Within sX-LDA, a film, in (11-20) orientation, of Al1 P1 S1 Zn1 (about 13 Å thick, orientation given in the ordered crystal's axes, with arsenic in place of the outermost phosphorus) is found to have an ionization potential of 6.33 eV.
The (110) surface of AlN (space group P42/mnm) (13.1 Å film) was studied in HSE06 hybrid DFT, where its ionization potential equals 6.45 eV. When AlN (P63mc) is measured, the ionisation energy is 9.5 eV (air-exposed epitaxial film, unchanged after sputter and anneal, synchrotron ARUPS).
Within r2SCAN+D3(BJ), an ultrathin sheet of Cl1 O1 Tl1 (space group Pmmn, No. 59) (thickness of 2 layers) is found to have an ionization potential of 7.82 eV.
The (110) surface of RbCuC2 (space group P4/mmm) (12.6 Å film) was studied in optB88-vdW, where its ionization potential equals 4.51 eV.
Within PBEsol+D3(BJ), a neutral Te-on-Se antisite (next to 3 Sb) in a sheet of BiSbTe2Se (20-atom cell) (remark: doubtful) is found to have an ionization potential of 5.17 eV.
A (010) film of HgGa2Se2 (about 9 Å thick ({11-20} on the underlying hexagonal axes)) was studied in r2SCAN meta-GGA, where its ionization potential equals 5.15 eV.
Within r2SCAN meta-GGA, the (100) surface of CdHgOSe (space group Pca21) (16.7 Å film) is found to have an ionization potential of 5.54 eV.
An ultrathin sheet of S1 Sn1 (space group Cmc21, No. 36) (thickness of 3 layers) was studied in DFT-LDA, where its ionization potential equals 4.85 eV. In the lab, S1 Sn1 (Pnma) shows an ionisation energy of 4.71 eV (single crystal, 300 K, XPS).
An ultrathin sheet of In1 Se2 (space group C2/m, No. 12) (1L) was studied in HLE16, where its ionization potential equals 7.20 eV.
The (110) surface of Pb6S5Te (space group P2/m) (3.7 Å film) was studied in HSEsol+SOC, where its ionization potential equals 4.72 eV.
Cd1 O3 V1(100) (space group Pnma, No. 62) (slab thickness = 21.4 Å) was studied in HSE06 hybrid DFT, where its ionization potential equals 5.14 eV.
Cd1 Pb2 Te3(10-10) (space group P-3m1, No. 164) (slab thickness = 11.6 Å) was studied in DFT (PBEsol), where its ionization potential equals 4.74 eV.